1. non-crystalline ZrSiO₄, reaction Zr-O + H2O → Zr-OH + H-O of one molecule with one Zr-O bond, one representative bond, d(Zr–O) = 2.12 Å, forming ∠Zr–O–Zr = 109° and 132°, attacked Zr bound to 7 O, leaving O to 3 Zr: r2SCAN+rVV10 (remark: a learned potential made the glass; other bonds change too; includes a lasting rearrangement of the glass) ZPE correction to the energy of the unreacted molecule next to the bond (relative to the free gas and bare glass) 0.12 eV
2. non-crystalline SiO₂, reaction Si-O + H2S → Si-SH + H-O of one molecule with one Si-O bond, attack on the Si of an SiO4 unit at one 1.63 Å bond chosen for a low saddle point, leaving O shared by 2 Si with a bridging angle of 117°: r2SCAN+rVV10 (remark: a learned potential made the glass) ZPE correction to the energy of the unreacted molecule next to the bond (relative to the free gas and bare glass) 0.08 eV, change in zero-point energy from the isolated gas molecule and empty glass to the transition state -0.01 eV, ZPE correction to the reaction energy (from the gas-phase molecule and pristine glass) 0.15 eV
3. phosphosilicate glass (PSG) with P:Si = 1:8 (Si₃₂P₄O₇₄ model), reaction P-O + HF → P-F + H-O of one molecule with one P-O bond, attack on P bonded to 4 O, cleaving one 1.59 Å bond to O that bridges 2 P at 132°, site chosen for low product energy: r2SCAN+rVV10 (remark: the glass is a bond-switching model) ZPE correction to the energy of the unreacted molecule next to the bond (relative to the free gas and bare glass) 0.08 eV, ZPE correction to the reaction energy (from the gas-phase molecule and pristine glass) 0.11 eV
4. a-SiO₂ (1 OH per 6 Si, Si₃₆O₇₅H₆ supercell), reaction Si-O + H2O → Si-OH + H-O of one molecule with one Si-O bond, representative scissile bond of 1.61 Å, attacked Si center 4-fold coordinated by O, departing O 2-fold by Si with a bond angle of 171°: r2SCAN+rVV10 (remark: the glass is a bond-switching model) ZPE correction to the energy of the unreacted molecule next to the bond (relative to the free gas and bare glass) 0.12 eV, ZPE correction to the reaction energy (from the gas-phase molecule and pristine glass) 0.09 eV
5. amorphous SiOₓ with x = 1.5 (modelled as Si44O66), reaction Si-Si + NH3 → Si-NH2 + H-Si of one molecule with one Si-Si bond, at one 2.29 Å bond picked as typical, with the attacked Si bonded to 2 O and 2 Si, and the leaving Si to 1 O and 3 Si at angles of 101°, 104° and 110° to the bond: r2SCAN+rVV10 (remark: the glass is a bond-switching model) ZPE correction to the energy of the unreacted molecule next to the bond (relative to the free gas and bare glass) 0.06 eV, ZPE correction to the reaction energy (from the gas-phase molecule and pristine glass) 0.04 eV
6. methylated silica glass (SiCOH) with three Si atoms for every two methyl groups (simulation cell Si₂₇C₁₈O₄₅H₅₄), reaction Si-CH3 + HF → Si-F + CH4 of one molecule with one Si-CH3 bond, one representative site, d(Si–C) = 1.83 Å, attacked Si bound to 3 O + 1 C, leaving C to 3 H + 1 Si, ∠Si–C–X = 110°, 110°, 113°: r2SCAN+rVV10 (remark: the glass is a bond-switching model) ZPE correction to the energy of the unreacted molecule next to the bond (relative to the free gas and bare glass) 0.08 eV, change in zero-point energy from the isolated gas molecule and empty glass to the transition state -0.02 eV, reaction zero-point correction ΔZPE (vs. free gas and empty glass, by-product outgassed) 0.03 eV
7. non-crystalline Al₂O₃, reaction Al-O + H2 → Al-H + H-O of one molecule with one Al-O bond, one representative bond, d(Al–O) = 1.79 Å, forming ∠Al–O–Al = 121° and 129°, attacked Al bound to 5 O, leaving O to 3 Al: r2SCAN+rVV10 (remark: a learned potential made the glass) ZPE correction to the energy of the unreacted molecule next to the bond (relative to the free gas and bare glass) 0.22 eV
8. SiCO glass without hydrogen (carbon content 9 at.%, represented by Si₄₂C₁₀O₆₄), reaction Si-O + HCl → Si-Cl + H-O of one molecule with one Si-O bond, attack at the Si of one SiO3C1 unit, 1.66 Å bond taken as typical, leaving O shared by 2 Si with a bridging angle of 129°: r2SCAN+rVV10 (remark: the glass is a bond-switching model) ZPE correction to the energy of the unreacted molecule next to the bond (relative to the free gas and bare glass) 0.05 eV, change in zero-point energy from the isolated gas molecule and empty glass to the transition state 0.09 eV, ZPE correction to the reaction energy (from the gas-phase molecule and pristine glass) 0.15 eV
9. amorphous hydrogenated silicon carbonitride (a-SiCN:H) containing 39 at.% hydrogen (Si₃₆N₂₂C₂₈H₅₄ model), reaction Si-C + HBr → Si-Br + H-C of one molecule with one Si-C bond, one representative site, d(Si–C) = 1.87 Å, attacked Si bound to 1 N + 3 C, leaving C to 2 H + 2 Si, ∠Si–C–X = 105°, 113°, 117°: r2SCAN+rVV10 (remark: the glass is a bond-switching model) ZPE correction to the energy of the unreacted molecule next to the bond (relative to the free gas and bare glass) 0.03 eV, ZPE correction to the reaction energy (from the gas-phase molecule and pristine glass) 0.17 eV
10. hydrogenated amorphous silicon carbide (SiC:H) with 42% H (modelled as Si40C44H60), reaction Si-C + HF → Si-F + H-C of one molecule with one Si-C bond, at one 1.89 Å bond picked as typical, with the attacked Si bonded to 4 C, and the leaving C to 2 H and 2 Si at angles of 105°, 107° and 115° to the bond: r2SCAN+rVV10 (remark: the glass is a bond-switching model) ZPE correction to the energy of the unreacted molecule next to the bond (relative to the free gas and bare glass) 0.06 eV, ZPE correction to the reaction energy (from the gas-phase molecule and pristine glass) 0.12 eV
11. a-SiN:H with 20 at.% H (Si₄₄N₆₂H₂₆ model), reaction Si-H + H2S → Si-SH + H2 of one molecule with one Si-H bond, one representative bond, length 1.48 Å, reacting Si center with 1 H and 3 N neighbors, departing H with 1 Si: r2SCAN+rVV10 (remark: the glass is a bond-switching model) ZPE correction to the energy of the unreacted molecule next to the bond (relative to the free gas and bare glass) 0.12 eV, change in zero-point energy from the isolated gas molecule and empty glass to the transition state 0.02 eV, reaction zero-point correction ΔZPE (vs. free gas and empty glass, by-product outgassed) -0.10 eV
12. amorphous Si2N2O, reaction Si-O + H2 → Si-H + H-O of one molecule with one Si-O bond, at one 1.64 Å bond picked as typical, with the attacked Si bonded to 1 O and 3 N, and the leaving O to 2 Si at an angle of 157° to the bond: r2SCAN+rVV10 (remark: a learned potential made the glass) ZPE correction to the energy of the unreacted molecule next to the bond (relative to the free gas and bare glass) 0.12 eV, change in zero-point energy from the isolated gas molecule and empty glass to the transition state 0.12 eV, ZPE correction to the reaction energy (from the gas-phase molecule and pristine glass) 0.25 eV
13. borophosphosilicate glass with three B and two P to 14 Si (modelled as Si28B6P4O75), reaction P-O + H2O → P-OH + H-O of one molecule with one P-O bond, at one 1.57 Å bond picked for a low transition state, with the attacked P bonded to 4 O, and the leaving O to 1 P and 1 Si at an angle of 128° to the bond: r2SCAN+rVV10 (remark: the glass is a bond-switching model) ZPE correction to the energy of the unreacted molecule next to the bond (relative to the free gas and bare glass) 0.10 eV, ZPE correction to the reaction energy (from the gas-phase molecule and pristine glass) 0.10 eV
14. amorphous hydrogenated silicon carbonitride (a-SiCN:H) containing 21 at.% hydrogen (Si₄₆N₃₂C₂₆H₂₈ model), reaction Si-N + HF → Si-F + H-N of one molecule with one Si-N bond, one typical 1.73 Å Si–N bond, bonded neighbours: 2 N and 2 C for the target Si, 3 Si for the outgoing N, whose back-bonds lie at 121° and 122° to the bond: r2SCAN+rVV10 (remark: the glass is a bond-switching model; this glass's gap and easiest reactions may be those of defects) ZPE correction to the energy of the unreacted molecule next to the bond (relative to the free gas and bare glass) 0.03 eV
15. FSG (SiOF) with 7 at.% F (modeled as Si₃₆F₈O₆₈), reaction Si-O + HF → Si-F + H-O of one molecule with one Si-O bond, attack on Si bonded to 4 O, cleaving one 1.63 Å bond to O that bridges 2 Si at 123°, site chosen for low product energy: r2SCAN+rVV10 (remark: the glass is a bond-switching model) ZPE correction to the energy of the unreacted molecule next to the bond (relative to the free gas and bare glass) 0.08 eV, change in zero-point energy from the isolated gas molecule and empty glass to the transition state -0.01 eV, ZPE correction to the reaction energy (from the gas-phase molecule and pristine glass) 0.10 eV
16. organosilicate glass (SiCOH) with one methyl group to each Si (modelled as Si22C22O33H66), reaction Si-CH3 + H2O → Si-OH + CH4 of one molecule with one Si-CH3 bond, at one 1.84 Å bond picked as typical, with the attacked Si bonded to 3 O and 1 C, and the leaving C to 3 H and 1 Si at angles of 111°, 111° and 111° to the bond: r2SCAN+rVV10 (remark: the glass is a bond-switching model) ZPE correction to the energy of the unreacted molecule next to the bond (relative to the free gas and bare glass) 0.09 eV, change in zero-point energy from the isolated gas molecule and empty glass to the transition state -0.03 eV, reaction zero-point correction ΔZPE (vs. free gas and empty glass, by-product outgassed) 0.04 eV